DFT results

Crystal	Space group	System	Method	Remark	Result
Y3Zn3Al2	Cmcm	(010) surface	r2SCAN	on (010), C next to Y, H to Y and Zn	kinetic barrier to dissociation of surface-bound CH4 with the r2SCAN meta-GGA 1.10 eV; r2SCAN activation energy for CH4 dissociation from the gas phase 0.868 eV; dissociative chemisorption energy of CH4 with fragments on neighbouring sites at the r²SCAN level -0.38 eV; r2SCAN transition-state energy for CH4 dissociation 0.87 eV
CuHfGe (210) surface	Pnma, no. 62	-	r2SCAN	on (210), C next to Hf, H to Ge and Hf	kinetic barrier to dissociation of surface-bound CH4 with the r2SCAN meta-GGA 1.05 eV; r2SCAN activation energy for CH4 dissociation from the gas phase 0.732 eV; r2SCAN transition-state energy for CH4 dissociation 0.73 eV
GaCuTeS (010) surface	Cc, no. 9	-	r2SCAN	on (010), C next to Ga, H to Ga and S	kinetic barrier to dissociation of surface-bound CH4 with the r2SCAN meta-GGA 1.91 eV; r2SCAN activation energy for CH4 dissociation from the gas phase 1.83 eV; r2SCAN transition-state energy for CH4 dissociation 1.83 eV
Sc2Pt3Si5	Cmc21	(010) surface	r2SCAN	on (010), C next to Sc, H to Sc and Si	kinetic barrier to dissociation of surface-bound CH4 with the r2SCAN meta-GGA 1.41 eV; r2SCAN activation energy for CH4 dissociation from the gas phase 1.353 eV; r2SCAN transition-state energy for CH4 dissociation 1.35 eV
Ag2ZnSiTe3S	Cm	(010) surface	r2SCAN	on (010), C next to Zn, H to Te	kinetic barrier to dissociation of surface-bound CH4 with the r2SCAN meta-GGA 1.81 eV; r2SCAN activation energy for CH4 dissociation from the gas phase 1.694 eV; dissociative chemisorption energy of CH4 with fragments on neighbouring sites at the r²SCAN level 1.13 eV; r2SCAN transition-state energy for CH4 dissociation 1.69 eV
Bi5AlGeO12	C2	(100) surface	r2SCAN	on (100), nearest to O	kinetic barrier to dissociation of surface-bound CH4 with the r2SCAN meta-GGA 1.73 eV; r2SCAN activation energy for CH4 dissociation from the gas phase 1.604 eV; r2SCAN transition-state energy for CH4 dissociation 1.60 eV
B2 zirconium cobalt (110) surface	-	-	r2SCAN	on (110), C next to Zr, H to Co and Zr	kinetic barrier to dissociation of surface-bound CH4 with the r2SCAN meta-GGA 0.68 eV; r2SCAN activation energy for CH4 dissociation from the gas phase 0.528 eV; r2SCAN transition-state energy for CH4 dissociation 0.53 eV
Ga4Co2Tc (01-15) surface	R-3m, no. 166	-	r2SCAN	on (01−15), next to Co	kinetic barrier to dissociation of surface-bound CH4 with the r2SCAN meta-GGA 1.03 eV; r2SCAN activation energy for CH4 dissociation from the gas phase 0.947 eV; r2SCAN transition-state energy for CH4 dissociation 0.95 eV
Rb3Ge4 (001) surface	Immm, no. 71	-	r2SCAN	on (001), C next to Rb, H to Ge and Rb	kinetic barrier to dissociation of surface-bound CH4 with the r2SCAN meta-GGA 1.72 eV; r2SCAN activation energy for CH4 dissociation from the gas phase 1.631 eV; dissociative chemisorption energy of CH4 with fragments on neighbouring sites at the r²SCAN level 1.56 eV; r2SCAN transition-state energy for CH4 dissociation 1.63 eV
NaCl-type scandium monoxide (100) surface	-	-	r2SCAN	on (100), next to Sc	kinetic barrier to dissociation of surface-bound CH4 with the r2SCAN meta-GGA 0.83 eV; r2SCAN activation energy for CH4 dissociation from the gas phase 0.739 eV; dissociative chemisorption energy of CH4 with fragments on neighbouring sites at the r²SCAN level -0.94 eV; r2SCAN transition-state energy for CH4 dissociation 0.74 eV
Rh8Ti (301) surface	I4/mmm, no. 139	-	r2SCAN	on (301), next to Rh	kinetic barrier to dissociation of surface-bound CH4 with the r2SCAN meta-GGA 0.65 eV; r2SCAN activation energy for CH4 dissociation from the gas phase 0.521 eV; r2SCAN transition-state energy for CH4 dissociation 0.52 eV
Sn2CdMgAs4 (100) surface	I-4, no. 82	-	r2SCAN	on (100), C next to Mg, H to As and Mg	kinetic barrier to dissociation of surface-bound CH4 with the r2SCAN meta-GGA 1.78 eV; r2SCAN activation energy for CH4 dissociation from the gas phase 1.652 eV; r2SCAN transition-state energy for CH4 dissociation 1.65 eV